Calculated properties

Task: estimate the r²SCAN result for an In atom (bonded to 6 O; 3.48 Å from the defect) at interstitial H (charge +1; as a hydroxyl; nearest metals Ga at 2.4 Å, Ga at 2.5 Å, Ga at 2.7 Å, Ga at 2.7 Å and In at 3.5 Å) in In-Ga-O in the amorphous phase (In:Ga at. ratio 1:5) (remark: not checked against measurements; a learned potential made the glass; includes a lasting rearrangement of the glass; without the cell's charged background, about 0.2 eV higher per unit of positive charge; with the core hole its sign may differ).
Answer: initial-state ΔBE(In 1s) vs. the In mean in the defect-free film -0.06 eV and change in the atom's initial-state In 1s binding energy on introducing the defect 0.04 eV

Task: estimate the HSE06 ΔSCF on r2SCAN+rVV10 geometries result for an O atom (bonded to C; O-C 1.15 Å) of intact adsorbed Cr(CO)6 on hydroxylated (-111) face of monoclinic-phase HfO2 bearing 2.3 terminal and 2.3 bridging OH groups per square nanometer (surface concentration Γ = 0.76 nm⁻²) (remark: not checked against measurements; a bond of the surface opens).
Answer: E_B(O 1s) − E_B(O 1s, O bonded to C in Cr(CO)6 gas) -1.84 eV

Task: estimate the HSE06 result for H_i defect in amorphous In-Sn oxide, cation ratio In:Sn = 9:1 (average over samples, Fermi energy at the conduction band bottom, with respect to ½H2) (remark: a learned potential made the glass; not checked against measurements).
Answer: formation energy of the most favorable site in the +1 charge state -1.61 eV and most-stable-site formation energy (charge -1, only hydridic H counted at -1) 1.35 eV

Task: estimate the r2SCAN+rVV10 result for an unsupported (-111) nanosheet comprising 6 cationic layers of m-Hf0.5Zr0.5O2 (P21/c) (Hf and Zr in alternate planes, with 2 H2O taken up on each face, doped with 1 Sr for Hf and 1 O vacancy per 44 Å² cell, dopants in the middle layers) (remark: not checked against measurements).
Answer: solution energy with chemical potentials set by B1 SrO and m-HfO2 1.658 eV per Sr